Simulation summary

DFT-PBEsol predicts that the (010) surface of MoSi3C4 (space group Cm) (7.7 Å film) has a work function of 4.63 eV.
SevenNet-l3i5 (machine-learned potential) predicts that CsZn2BO3Cl2 (space group R32) has a shear modulus (Hill average) of 11.12 GPa, a Young's modulus (Hill average) of 28.81 GPa, an elastic constant C11 of 74.86 GPa, an elastic constant C12 of 30.32 GPa, an elastic constant C13 of 12.67 GPa and an elastic constant C33 of 16.39 GPa.
HSE12 predicts that Mg₄Pd₅Cu (space group P4/mmm) has a density of states within about 0.2 eV of the Fermi level of 0.213 states/eV per atom.
WC gives the Sc_Ag⁰ defect in Sc₄Pt₂PdAg (space group R3̄m) (calculated in a cell of 32 atoms) a density of states within about 0.4 eV of the Fermi level of 0.885 states/eV per atom.